Q: What does DFT-PBE give for CsTlI₄ (I4̄)?
A: The net spin moment is 0.00 μB per atom.

Q: What does DFT-r2SCAN give for DyScS₃ (R32) (remark: 4f moments left out)?
A: The net spin moment is 0.00 μB per atom.

Task: estimate the DFT-r2SCAN result for Sn (P43212).
Answer: net spin moment 0.00 μB per atom

Q: What does r²SCAN+rVV10 give for TcSb₂ (Pnnm)?
A: The net spin moment is 0.32 μB per atom.

Task: estimate the r²SCAN+rVV10 result for Rb₂AgInCl₆ double perovskite.
Answer: net spin moment 0.00 μB per atom

Task: estimate the DFT-r2SCAN result for YCu4O8Cl (I4/mmm).
Answer: net spin moment 0.14 μB per atom

Q: What does DFT-r2SCAN give for RbLaF₄ (Pnma)?
A: The net spin moment is 0.00 μB per atom.

Task: estimate the DFT-r2SCAN result for GeAs₂Te₄ (R3̄m).
Answer: net spin moment 0.00 μB per atom

Q: What does DFT-r2SCAN give for TaVRe (I4mm)?
A: The net spin moment is 0.00 μB per atom.

Q: What does r²SCAN+rVV10 give for Zn₅Te₄S (I4̄m2)?
A: The net spin moment is 0.00 μB per atom.

Q: What does DFT-r2SCAN give for CsTlO₂ (Pbca)?
A: The net spin moment is 0.00 μB per atom.

Q: What does DFT-r2SCAN give for Sc2ZrFe6 (I41/amd)?
A: The net spin moment is 1.15 μB per atom.

Task: estimate the r²SCAN+U result for LiMo₂O₄ (P2/m).
Answer: net spin moment 0.00 μB per atom

Q: What does DFT-PBE give for LiGa (Fd3̄m)?
A: The net spin moment is 0.00 μB per atom.

Q: What does vdW-DF-cx give for Er(OH)₂Cl (P2₁/m) (remark: 4f moments left out)?
A: The net spin moment is 0.00 μB per atom.

Q: What does r²SCAN+U give for CoFe₄GaO₈ (R3m)?
A: The net spin moment is 1.14 μB per atom.